First-principles data

Q: What does r²SCAN+rVV10 give for AlCl3 adsorbed on bare NiSi(010), in the setting Pnma, whose b is the shortest axis (coverage 0.89 per nm², intact) (remark: not checked against measurements; the thin slab distorts; the surface is metastable, as it has a lower form)?
A: The adsorption energy relative to ½ Al2Cl6 is -1.53 eV.

Q: What does RPBE give for interstitial H at the coincidence interface of Si-terminated NiSi2(111) with Ti-terminated TiN(111) (one solute atom per 0.88 nm², matched at 7:12 surface cells, rotated by 10.9°, TiN strained by -2.8% and -2.8%) (remark: the same calculation in r2SCAN missed its lab check; an idealized interface, with no sites tried inside the TiN; the conductor would break within itself first)?
A: The Rice-Wang change in work of separation per solute atom, solute on the NiSi2 fracture surface (negative if embrittling) is -0.04 eV.

Task: estimate the r²SCAN+rVV10 result for polar orthorhombic (Pca21) Hf0.5Zr0.5O2 with Gd on 6.25% of the cation sites and compensating vacancies on 1.56% of the O sites ((001) film at -1% biaxial strain, one quasi-random Hf15Zr15Gd2O63 cell, uniform polarization reversal through the tetragonal structure) (remark: not checked against measurements).
Answer: polarization switching barrier 47.8 meV per formula unit, ΔE(reversed − initial), same dopant site occupancy 23.0 meV per formula unit and spontaneous polarization P_s (half the switched charge along c) 51.3 μC/cm²

Task: estimate the PBE0-D3(BJ)//ωB97X-D3(BJ) result for the gas-phase electron-impact dissociative ionization MoHF5 + e⁻ → H⁺ + MoF5 + 2e⁻ (remark: not checked against measurements).
Answer: 0 K thermochemical limit for the reaction 14.71 eV

Q: What does ωB97M-V//PBE0-D3(BJ) give for the gas-phase reaction IF5 → IF4 + F (remark: not checked against measurements)?
A: The BDE at 298 K is 380.0 kJ/mol, the G(products) − G(reactants) at 298 K and 1 bar is 333 kJ/mol, the G(products) − G(reactants) at 500 K and 1 bar is 301 kJ/mol and the G(products) − G(reactants) at 700 K and 1 bar is 269 kJ/mol.

Q: What does RPBE//rev-vdW-DF2 give for the reaction Ni(C2H5)Cl* → Ni(C2H4)Cl* + H* on Al/Ni-terminated NiAl(110) (remark: this method puts whole depositions too far uphill)?
A: The reaction energy with each species adsorbed separately is -0.13 eV.

Q: What does HSE06 (relaxed in HSE06) give for N_O in low-density a-InGaZnO4 (5.53 g/cm³) (at an O site originally bonded to Ga at 1.90 Å, Zn at 2.02 Å, In at 2.11 Å, Zn at 2.12 Å) (remark: a learned potential made the glass; not checked against measurements, and a related check on crystals missed; one site in one model)?
A: The energy of reaction of ½N2 with the oxygen vacancy of charge 0 to give a filled site of charge -1 (Fermi level at the bottom of the conduction band, negative if energetically favourable) is 0.27 eV and the energy of reaction of ½N2 with the oxygen vacancy of charge +2 to give a filled site of charge -1 (Fermi level at the bottom of the conduction band, negative if energetically favourable) is 0.29 eV.

Q: What does B2GP-PLYP-D3(BJ)//ωB97X-D3(BJ) give for gaseous Nb(O)Me⁻ (quartet, anion of: methyloxoniobium) (remark: the doublet is spin-contaminated, so the true gap may differ much; a ground state's spin is unsure)?
A: The electronic energy difference E(doublet) − E(quartet) is -0.01 eV.

Task: estimate the r²SCAN + a Boltzmann size-effect model result for TiPt8 (space group No. 139) ((111) top surface, current in that plane and perpendicular to [10-1], single crystal with fully diffuse surfaces) (remark: not checked against measurements; its bulk resistivity comes from a calculation that missed its lab check).
Answer: square-wire resistivity at 295 K and 5 nm linewidth 29.2 uOhm cm, square-wire resistivity at 295 K and 10 nm linewidth 20.8 uOhm cm and square-wire resistivity at 295 K and 20 nm linewidth 16.6 uOhm cm

Task: estimate the HSE06 on r²SCAN geometries result for an O atom (bonded to 3 In at 2.05 to 2.11 Å) in a-InGaZnO (In:Ga:Zn = 4:1:1) (defect-free, quenched sample 3) (remark: such values missed their lab check; a learned potential made the glass).
Answer: C_Q(¹⁷O) 5.03 MHz

Q: What does transition-state theory on ωB97M-V//r²SCAN+rVV10 give for the reaction SiH4(g) + H* → SiH3* + H2(g) (exchange with a surface group; the molecule's Si atom gives one of its own H atoms to the leaving group, and takes the surface's) at a surface Si atom on Si(110):H (1.25 nm² cell) (remark: not checked against measurements)?
A: The log₁₀ of the rate of crossing the barrier from the gas, per free site, in s⁻¹, at p = 1 Torr and T = 400 °C is -11.7, the log₁₀ of the rate of crossing the barrier from the gas, per free site, in s⁻¹, at p = 1 Torr and T = 600 °C is -7.6, the log₁₀ of the rate of crossing the barrier from the gas, per free site, in s⁻¹, at p = 1 Torr and T = 800 °C is -5.0 and the log₁₀ of the rate of crossing the barrier from the gas, per free site, in s⁻¹, at p = 1 Torr and T = 1000 °C is -3.2.

Q: What does ωB97M-V//ωB97X-D3(BJ) give for the gas-phase dissociative ionization e⁻ + SiMeBr3 → SiMeBr2 + Br⁺ + 2 e⁻ (remark: not checked against measurements)?
A: The 0 K thermochemical limit for the reaction is 15.67 eV.

Task: estimate the PBE0-D3(BJ)/SMD//B3LYP-D4 result for the aqueous cleavage of the Y-O bond of YCl2(H2O)-OY(OH)2(H2O) (a cluster model of Y2O3) by HCl (3 further explicit waters, etchant at 1 mol/L, its parts already together, a path on which the metal first binds the new group) (remark: this method missed its lab check; includes the metal's uptake of water; the metal may hold too few waters; forms with a further bridge, which can be much lower, were left out).
Answer: ΔG of the reactant complex vs. separated reactants (25 °C) -127.4 kJ/mol, G_rel of the 1st TS (forming Y–Cl bond, 25 °C, zero at separated reactants) -104.8 kJ/mol, ΔG(INT1) at 25 °C relative to separated reactants (scissile bond intact, incoming non-water ligand coordinated to the metal) -126.7 kJ/mol, Gibbs free energy change from the isolated reactants to the second transition state (involving 2 H transfers) at 25 °C -83.2 kJ/mol, second-intermediate free energy referenced to the free reactants (bond not yet broken, entering group other than water bonded to the metal, 25 °C) -78.1 kJ/mol and ΔG‡ for Y-O bond cleavage via TS3 measured from the separated reactants at 25 °C -73.1 kJ/mol

Task: estimate the r²SCAN with semicore states result for an O atom (bonded to 3 Ga at 1.84 to 1.90 Å) in amorphous Ga-Zn-O with Ga:Zn = 1:1 (defect-free, quenched sample 1) (remark: such values missed their lab check; a learned potential made the glass).
Answer: C_Q(¹⁷O) 6.38 MHz

Task: estimate the RPBE//rev-vdW-DF2 result for c-CH2CH2CH2CHCHCH/Ru(10-11) (remark: the same calculation in rev-vdW-DF2 missed its lab check).
Answer: formation energy (reference species: CH4(g), H2(g)) 6.16 eV

Task: estimate the DD-r²SCAN result for the point defect H_i in hexagonal La2O3 (space group No. 164) (in its lowest form at each charge) (remark: not checked against measurements).
Answer: lowest eigenvalue of the elastic dipole tensor in charge state +1, with the Fermi level at the VBM (positive for lattice expansion) 1.9 eV, intermediate principal double-force moment of the defect (elastic dipole, positive = expansive), charge +1, Fermi level at the top of the valence band 4.3 eV and maximum eigenvalue of the elastic dipole tensor P_ij for q = +1 and E_F = E_VBM (positive = expansive) 8.4 eV

Task: estimate the r²SCAN + Boltzmann transport with a constant relaxation time result for L12 Ni3Ge (r2SCAN structure) (remark: this method missed its lab check on Hall coefficients for a constant mean free path; the mean Hall coefficient's sign depends on the scattering that is assumed).
Answer: ordinary Hall coefficient for ω_cτ ≪ 1 at 295 K (R_H < 0 for electrons) -8.86 ×10⁻¹⁰ m³/C

Q: What does PBEsol ΔSCF on r²SCAN+rVV10 geometries give for a surface Ga atom (bonded to O and 3 N; 1.7 Å below the surface's top heavy atom; one of 6 alike) of (10-10) surface of GaN with one OH group bound to each outermost gallium atom and one hydrogen atom to each outermost nitrogen atom (remark: its lab check passed, but had no case like this; its calibration, in a metal, may not carry over)?
A: The Ga 2p3/2 core-electron binding energy (CEBE) relative to vacuum after calibration to a single measured line is 1122.03 eV.

Q: What does ωB97M-V//ωB97X-D3(BJ) give for the gas-phase dissociative electron attachment e⁻ + AlH(NEtMe) → AlH⁻ + NEtMe (remark: not checked against measurements)?
A: The 0 K thermochemical limit for the reaction is 2.21 eV.

Task: estimate the HSE06 result for the point defect P_O in rutile TiO2 (remark: a charge may not be stable; the host's gap is unsure; not checked against measurements).
Answer: (5+/4+) defect level above the top of the valence band 3.17 eV and (5+/4+) defect level below the bottom of the conduction band 0.23 eV

Q: What does r²SCAN+rVV10 give for single Ga adatom on freestanding single-layer h-BN with an B-centred tetravacancy (central B and its three neighbours removed) (at the transition state for passing through) (remark: the top is a crossing of two electronic states)?
A: The distance from the sheet's mid-plane is 0.00 Å, the QTAIM charge of Ga is 0.28 e, the Hirshfeld spin moment of Ga is 0.32 μB, the total spin magnetic moment is 1 μB, the d_min(Ga–B) is 2.33 Å and the energy required to deform the sheet is 0.26 eV.

Task: estimate the CCSD(T)//ωB97X-D3(BJ) result for gaseous AsF3 (name: arsenic trifluoride).
Answer: ionization energy without geometry relaxation 12.87 eV

Task: estimate the r²SCAN+rVV10 + transition-state theory with a kT/h prefactor result for an O vacancy near the interface of amorphous SiO2 on amorphous InGaZnO4 (model 2) (3.4 Å into the amorphous InGaZnO4 from interface 2, total charge 0, reaction: the O vacancy + H2 → 2 H on its cations) (remark: one path at one site in one model; not checked against measurements).
Answer: log10(k_f/s⁻¹) with zero-point energy correction at 125 °C 7.2, log10(k_f/s⁻¹) with zero-point energy correction at 400 °C 9.7, log10 of the backward rate constant in s⁻¹, including ZPE correction, at 125 °C 2.8 and log10 of the backward rate constant in s⁻¹, including ZPE correction, at 400 °C 7.2

Task: estimate the HISS + one-dimensional multiphonon theory with HSE06 coupling result for the point defect Li_Ga in beta-Ga2O3 (on the Ga site with 4 O neighbours at a mean 1.84 Å, net spin 2 μB at charge 0 and 1 μB at charge -1) (remark: from an extrapolated curve; other routes probably dominate; such values missed their lab check badly, and real capture can be far faster).
Answer: σ_n(T = 300 K) for direct multiphonon capture of an electron at a defect of charge 0 3.2e-24 cm²

Q: What does transition-state theory on HSE06-D3(BJ)//r²SCAN+rVV10 give for the reaction O-H* + Zr(NMe2)4 → O-Zr(NMe2)3* + HNMe2 (Zr(NMe2)4 = tetrakis(dimethylamido)zirconium) on native copper oxide modeled as Cu2O(100) with 5.6 bridging OH nm⁻² (1.43 nm² cell, gas at 10 Pa) (remark: r2SCAN+rVV10 missed its lab check on sticking probabilities; a higher saddle may lie on the way; an upper limit; includes a rearrangement of the surface; no saddle was found)?
A: The log10 of the site-normalised net rate (s⁻¹) at 150 °C, parallel reactions not considered is 4.2, the log10 of the site-normalised net rate (s⁻¹) at 250 °C, parallel reactions not considered is 4.1, the log10 of the site-normalised net rate (s⁻¹) at 350 °C, parallel reactions not considered is 4.1 and the log10 of the site-normalised net rate (s⁻¹) at 450 °C, parallel reactions not considered is 4.1.

Q: What does PBEsol on r²SCAN geometries give for glide on (110) with slip vector 1/2[1-11] in RuAl (space group No. 221) (under 2% compressive biaxial strain in the plane) (remark: not checked against measurements)?
A: The unstable SFE with out-of-plane relaxation only is 1136 mJ/m² and the γ-surface energy at the full slip vector, atoms relaxed only perpendicular to the slip plane is 598 mJ/m².

Task: estimate the transition-state theory on rev-vdW-DF2//r²SCAN+rVV10 (no better than guessing on published processes) result for the initial uptake of (diisopropylamino)silane after the inhibitor aniline (100 Pa; a full layer wherever it stays) on bare Mo(110) surface relative to amorphous SiO2 with 4.1 OH nm⁻² (precursor at 10 Pa) (remark: this method missed its lab check on sticking probabilities; first steps on ideal surfaces, not a film's selectivity; one patch of a glass that a learned potential made; the limits are for a further step that takes 1 s or no time; the reference surface relaxed to a lower form; the slab has a lower form; this approach missed its lab check on selectivity; uptake on Mo(110) is rough).
Answer: lower limit of log10 r_uptake(Mo(110)) − log10 r_uptake(SiO2) at 150 °C -21.1, lower limit of log10 r_uptake(Mo(110)) − log10 r_uptake(SiO2) at 250 °C -17.3, lower limit of log10 r_uptake(Mo(110)) − log10 r_uptake(SiO2) at 350 °C -14.3, upper limit of the common logarithm of the uptake rate on Mo(110) divided by that on SiO2, 150 °C -16.4, upper limit of the common logarithm of the uptake rate on Mo(110) divided by that on SiO2, 250 °C -13.5 and upper limit of the common logarithm of the uptake rate on Mo(110) divided by that on SiO2, 350 °C -11.1

Q: What does ωB97X-D3(BJ) give for gaseous Ge(OMe)2 (name: dimethoxogermanium)?
A: The center-to-ligand d_min(Ge–O) is 1.768 Å, the center-to-ligand d_max(Ge–O) is 1.794 Å and the O-Ge-O bond angle is 98 °.

Q: What does RPBE on r²SCAN geometries give for Ni in solid solution in TaC (space group No. 225) (rich limits set by the pure elements or spontaneous vacancies, ignoring other compounds) (remark: the same calculation in r2SCAN missed its lab check)?
A: The equilibrium E_a for C-vacancy-assisted diffusion from the ground-state site, Ta-rich is 2.46 eV and the Q (V_C mechanism, equilibrium, C-rich, from the most stable site) is 3.15 eV.

Task: estimate the PBEsol on r²SCAN+rVV10 geometries result for a free-standing (011) film of 8 cation layers cut from polar orthorhombic (Pca21) ZrO2 (polar axis c, in-plane lattice relaxed, with areas as cut, bare, faces named by its polarization as cut) (remark: not checked against measurements).
Answer: bulk energy of the parent phase with respect to monoclinic P21/c bulk 52.3 meV per cation

Q: What does optB88-vdW//rev-vdW-DF2 give for the reaction Al(CH3CH(CH2)CH3)I* → Al(CH3CH(CH2)CH3)* + I* on Al-terminated θ-CuAl2(001) (remark: the same calculation in rev-vdW-DF2 missed its lab check; the top lies below the separated reactants or products)?
A: The reaction barrier measured from the adsorbed reactant is 0.29 eV.

Q: What does HSE06 on r²SCAN geometries give for an O vacancy (charge +1; the missing O was bonded to 1 In and 2 Ga; nearest metals Ga at 1.8 Å, In at 2.3 Å, Ga at 2.6 Å, Ga at 3.4 Å and Ga at 3.8 Å) in a-InGaZnO (In:Ga:Zn = 2:3:1) (remark: not checked against measurements; a learned potential made the glass; this form is never the stable one in HSE06)?
A: The second-moment width √M_2 of the full In, Ga and H ESR hyperfine envelope is 108.8 mT, the RMS field spread σ_B of the whole In, Ga and H EPR hyperfine pattern about its center of gravity (largest single-nucleus contribution excluded) is 41.0 mT and the participation ratio (PR) of the spin density as a fraction of a roughly 170-atom cell is 0.027.